First-principles data

- AgLiN2Pb [#115]: PET-OMat-S (machine-learned potential) wavenumber of the lowest-lying optical phonon at the Brillouin zone centre (negative if imaginary) 12.13 cm^-1
- Br3I3La2 [#174], under biaxial strain of -2% in the (11-20) plane: GGA-PBEsol cell length c 4.446 Å, calculated density 5.635 g/cm^3, avg. NN distance r_NN 3.137 Å, shortest I–neighbor distance in the first coordination shell 3.238 Å, longest I–neighbour distance in the first coordination sphere 4.155 Å, out-of-plane strain normal to (11-20) 2.303 %
- metacinnabar (HgS), cell parameters taken from CdS: DFT-LDA modulus of rigidity (Hill average) 11.51 GPa, Hill-averaged Young's modulus 33.02 GPa, elastic tensor component C11 91.47 GPa, elastic tensor component C44 18.32 GPa, transverse acoustic velocity v_T in polycrystalline form 1.196 km s⁻¹, θ_D from the mean sound velocity 140.4 K; vs experiment: unstrained HgS (cinnabar, P3121): transverse speed of sound 1.27 km/s; unstrained HgS (cubic, F-43m): C11 81.3 GPa; unstrained HgS (phase not stated): Debye temperature 152 K (calorimetric, extrapolated to 0 K); unstrained HgS (β, F-43m): C44 26.4 GPa (300 K)
- GaIn2Sb3 [#8]: GGA-PBE calculated E_g 0.0 eV
- Al2GaGeMn2 [#99]: MACE-MPA-0 (machine-learned potential) V/N 15 A^3/atom
- MnCo2 [P-3m1]: DFT-LDA E_form 0.0 eV per atom
- Cs2MgO6S2 [#166]: GGA-PBEsol electron band mass 1.17 mₑ
- In3B2P2As3 [R3m]: DFT-LDA E_form 0.1 eV per atom
- Co2PtPd [Pmmm], +1.5% biaxial strain in the (001) plane, other dimensions held: DFT-LDA magnetic moment per atom 1.1 Bohr magnetons per atom
- O6Pb2SnTi [#25], under biaxial strain of -0.8% in the (001) plane: DFT-LDA calculated direct band gap 1.793 eV
- HfO8Ti2W [#65]: GGA-PBEsol (remark: doubtful) wavenumber of the lowest-lying optical phonon at the Brillouin zone centre (negative if imaginary) 92.45 cm^-1
- HfS3Se3Zr2 [#156]: r2SCAN+D3(BJ) a-axis lattice constant 3.712 Å, cell length c 18.05 Å, calculated density 5.352 g/cm^3, avg. NN distance r_NN 2.595 Å, shortest Zr–neighbor distance in the first coordination shell 2.557 Å, longest Zr–neighbour distance in the first coordination sphere 2.689 Å
- Ge2NbSi6Ti2Zr [#5]: GGA-PBEsol density of states N(E) averaged over approximately E_F ± 0.4 eV 0.279 states/eV per atom
- Mo2Ta [#139]: GGA-PBEsol density of states N(E) averaged over approximately E_F ± 0.2 eV 0.428 states/eV per atom
- Ge2PbSn [#160]: revPBE+SOC density of states N(E) averaged over approximately E_F ± 0.2 eV 0.125 states/eV per atom
- zinc blende SZn [#216], under biaxial strain of +0.5% in the (001) plane: GGA-PBEsol wavenumber of the lowest-lying optical phonon at the Brillouin zone centre (negative if imaginary) 279.0 cm^-1